DFT results

Formula & Space group & Theory & Remark & Result \\
\hline
hexagonal In2FeSc6 & P-62m & r²SCAN & - & elastic constant (C11) 109 GPa; elastic constant (C12) 50.5 GPa; elastic constant (C13) 49.2 GPa; elastic constant (C33) 99.0 GPa; elastic constant (C44) 50.3 GPa \\
monoclinic GaCs3Ge2O7 & C2/c & r2SCAN + spin-orbit coupling & - & r2SCAN gap with the coupling 3.95 eV \\
orthorhombic In2Sr3Si2 & Immm & r²SCAN & - & interband ε2 (3 eV) 14; interband ε2 (5 eV) 5.6 \\
orthorhombic CoLa2B10 & Pbam & r²SCAN & - & interband ε2 (0.5 eV) 14; interband ε2 (0.75 eV) 13; interband ε2 (1 eV) 14; interband ε2 (1.25 eV) 11; interband ε2 (1.5 eV) 12; interband ε2 (2 eV) 11 \\
rhombohedral AgCaSeI & R-3m & r2SCAN+rVV10 & - & field gradient Vzz (Se) 3.76 ×10²¹ V/m²; field gradient's asymmetry (Se) 0.00; field gradient Vzz (I) 1.73 ×10²¹ V/m²; field gradient's asymmetry (I) 0.00; quadrupole coupling size (I) 28.8 MHz; highest NQR line (I) 8.64 MHz \\
tetragonal LaOTeS2 & P4/nmm & r²SCAN & - & field gradient Vzz (La) 9.01 ×10²¹ V/m²; field gradient's asymmetry (La) 0.00; quadrupole coupling size (La) 44.9 MHz; highest NQR line (La) 9.62 MHz; field gradient Vzz (O) 0.98 ×10²¹ V/m²; field gradient's asymmetry (O) 0.00 \\
monoclinic Nd3K3P4S16 & C2/c & HSE06 & 4f levels left out & theoretical band gap 3.43 eV \\
Pd3Ga & P4/mbm & r²SCAN & - & plasma frequency 4.53 eV; rms Fermi velocity 5.16 ×10⁵ m/s; resistivity times mean free path 13.2 ×10⁻¹⁶ Ω m²; lowest plasma frequency 4.46 eV; highest plasma frequency 4.68 eV; resistivity times mean free path along best axis 12.7 ×10⁻¹⁶ Ω m² \\
Zr2AsTe2 & R-3m & r2SCAN+rVV10 & - & states at the Fermi level 0.34 per eV per atom \\
rhombohedral GaScNa2Br6 & R3 & r2SCAN+rVV10 & - & mean Bader charge (Na) 0.88 e; mean Bader charge (Sc) 1.93 e; mean Bader charge (Ga) 0.69 e; mean Bader charge (Br) -0.73 e \\
monoclinic MgCa3P & P21/m & r2SCAN+rVV10 & - & log moment slope with log volume 0.30; hydrostatic bulk modulus 32.3 GPa \\
HgZnTe2 & Pna21 & r2SCAN+rVV10 & - & distance to the next valence band 0.00 eV \\